Computed values

* CrGeF4 (C2/c), at 3 GPa: BEEF-vdW max. atomic spin moment ms 3.684 μ_B
* CuCoRhF6 (P312), ++− spin pattern: PBEsol max. atomic spin moment ms 2.618 μ_B, energy relative to the state initialized with parallel spins -1.176 meV per Co atom
* MoTlOCl4 (C2), +2% uniaxial deformation along [001]: HSE06 max. atomic spin moment ms 0.862 μ_B
* MnCN2 (P-6m2), on the lattice of FeCN2: r2SCAN max. atomic spin moment ms 4.274 μ_B
* Gd2S2Te (I4/mmm): PBEsol max. atomic spin moment ms 6.766 μ_B
* PbFCl-type GdOCl, -3% uniaxial deformation along [001]: r2SCAN max. atomic spin moment ms 6.755 μ_B, ΔE vs. the undeformed cell 3.344 meV atom⁻¹, σ_uniaxial (tensile > 0) -1.989 GPa
* CsGdSe2 (P63/mmc), on the lattice of CsGdS2: r2SCAN max. atomic spin moment ms 6.772 μ_B
* VI3 (C2/m): MS2 max. atomic spin moment ms 1.911 μ_B
* Ba2FeNbO6 (Fm-3m): LDA max. atomic spin moment ms 3.752 μ_B
* MoBr4 (C2/m), +0.8% uniaxial deformation along [001]: rVV10 max. atomic spin moment ms 0.757 μ_B, ΔE vs. the undeformed cell 0.085 meV atom⁻¹, σ_uniaxial (tensile > 0) 0.123 GPa
* BaVCl6 (R-3), parallel magnetic moments: r2SCAN max. atomic spin moment ms 1.026 μ_B
* FeSi2 (I4/mmm): HSE06 max. atomic spin moment ms 2.231 μ_B
* Sn2MnSe3S3 (Cm), (001) in-plane biaxial strain of +1.5%: LDA max. atomic spin moment ms 2.923 μ_B
* Rb2FeSe2 (Ibam): r²SCAN+rVV10 max. atomic spin moment ms 3.440 μ_B
* Ba2EuSb2 (P-3m1): ωB97X max. atomic spin moment ms 6.761 μ_B
* Ba2Ni3P3 (Immm): r2SCAN (remark: doubtful) max. atomic spin moment ms 0.120 μ_B